DFT results

MoIr3Co2 [C2/m] / DFT (PBEsol) (remark: without LO-TO splitting) / ω_max(Γ): 263 1/cm
C2InSiTi4 [No. 187] / DFT (PBEsol) (remark: without LO-TO splitting) / ω_max(Γ): 648 1/cm
BCo [No. 194] / r2SCAN meta-GGA (remark: without LO-TO splitting) / ω_max(Γ): 759 1/cm
HgS2SeZn2 [No. 156] / Stillinger-Weber (force field) (remark: without LO-TO splitting) / ω_max(Γ): 452 1/cm
Pt5RhRu4 [No. 123] / DFT (PBEsol) (remark: without LO-TO splitting) / ω_max(Γ): 220 1/cm
C6H8N2O2 [P21/c], at 4.5 GPa / PET-OMat-S+D3(BJ) (machine-learned potential) (remark: without LO-TO splitting) / ω_max(Γ): 3131 1/cm
NiPtZn10 [Imm2] / PET-OMat-S (machine-learned potential) (remark: without LO-TO splitting) / ω_max(Γ): 220 1/cm
AuCdS2Tl [No. 13] / DFT (PBEsol) (remark: without LO-TO splitting) / ω_max(Γ): 332 1/cm
AsBiS3Sb2Te3 [No. 6] / PET-MAD-S 1.6+D3(BJ) (machine-learned potential) (remark: without LO-TO splitting) / ω_max(Γ): 266 1/cm
Ga2Pt2Sn [No. 164] / DFT (PBEsol) (remark: without LO-TO splitting) / ω_max(Γ): 213 1/cm
Cs4HgP2 [No. 166] / DFT (PBEsol) (remark: without LO-TO splitting) / ω_max(Γ): 320 1/cm
SrFeSn2Ge [I4mm] / DFT (PBEsol) (remark: without LO-TO splitting) / ω_max(Γ): 296 1/cm
MgMnZn [No. 129] / PET-OMat-S (machine-learned potential) (remark: doubtful: it relaxed to a cell whose proportions differ from the given one's by over 8%; without LO-TO splitting) / ω_max(Γ): 228 1/cm
Ag7Cu [No. 12] / GFN1-xTB (tight binding) (remark: without LO-TO splitting) / ω_max(Γ): 167 1/cm
CrTa2 [No. 139] / HSE06 hybrid DFT (remark: without LO-TO splitting) / ω_max(Γ): 267 1/cm
Cd2Pb3S6Sn [No. 156] / PET-OMAD-S (machine-learned potential) (remark: without LO-TO splitting) / ω_max(Γ): 238 1/cm